formula	case	functional	remark	absolute vacuum-level difference between the two surfaces [eV]
a free-standing (112) film of 8 cation layers cut from tetragonal (P42/nmc) Hf0.5Zr0.5O2	indexed on a 3.6 × 3.6 × 5.2 Å cell, Hf and Zr in alternate planes, with 1 × (O replaced by NH) on each face per 37 Å² cell	r2SCAN+rVV10	not checked against measurements; it may have no barrier to the lower form; sensitive to the arrangement of H; only metastable	0.00
free-standing (201) slab of antipolar orthorhombic (Pbca) HfO2 with 8 cation layers	hkl in the 10.0 × 5.2 × 5.0 Å cell setting, 6 H2O/74 Å² adsorbed on each face	LDA on r2SCAN+rVV10 geometries	not checked against measurements; some molecules are loosely bound and turn easily; sensitive to the arrangement of H	0.00
unsupported GaN(100) film (NaCl structure, Fm-3m, 8 cation layers)	2 adsorbed H2O per face in a 2×2 cell (36 Å²)	r2SCAN on r2SCAN+rVV10 geometries	not checked against measurements; it may have no barrier to the lower form; sensitive to the arrangement of H; only metastable	0.00